First-principles data

Within BLYP, orthorhombic Li1 N1 O1 Si1 (Pmmn) (at the lattice parameters of LiTiNO) is found to have a calculated bandgap of 2.45 eV. hexagonal Nb1 Se6 Sn3 Ta2 (P-62m) was studied in LAK, where its calculated bandgap equals 0.00 eV. rhombohedral Ga3 Gd1 O6 (R3) was studied in DFT-HSE06, where its calculated bandgap equals 4.54 eV. Within DFT-PBEsol, orthorhombic ordered Ga0.5Al0.5N (Pmmn) (under an applied pressure of 4 GPa) is found to have a calculated bandgap of 2.20 eV. Within DFT-r2SCAN, orthorhombic Pb1 S1 Se1 Sn1 (Pmm2) is found to have a calculated bandgap of 0.00 eV. Within evGW@r2SCAN, Cs2ZrBr5I (I4mm) is found to have a calculated bandgap of 5.56 eV. Within DFT-HSE06, monoclinic Cu4 Ge1 Hg2 S8 Si1 (Pm) is found to have a calculated bandgap of 1.47 eV. monoclinic Cd1 Hg1 Pb2 S1 Te3 (Pm) was studied in DFT-HSE06, where its calculated bandgap equals 1.34 eV.